DFT results

Mn1 Ni2 [Immm]
functional: r2SCAN
K0: 166 GPa

Ba1 F1 Mg1 Sb1 [P4/nmm]
functional: r2SCAN+rVV10
volume per atom: 26 Å³ per atom

(110) Li1 O8 Ti4 Zn1 surface [F-43m]
functional: r2SCAN
γ_surf: 1.2 J m⁻²

(010) Ni1 Ru1 Te4 surface [P2_1/c]
functional: r2SCAN+rVV10
γ_surf: 0.8 J m⁻²

Bi1 O4 Y1 [I4_1/a]
functional: HSE06+D3
volume per atom: 13 Å³ per atom

MgAl6SiAs8 [P-42m], (001) surface
functional: r2SCAN
γ_surf: 1.0 J m⁻²

Co2 Sc1 Si2 Zr1 [Pmn2_1]
functional: r2SCAN
G-modulus: 91 GPa
Young modulus: 226 GPa

(10-11) Ba1 Li2 Mg2 Si2 surface [R-3m]
functional: r2SCAN
remark: on (10−11), N next to Ba and Mg, H to Si
r2SCAN energy of NH3 fragments coadsorbed on neighboring sites: -0.82 eV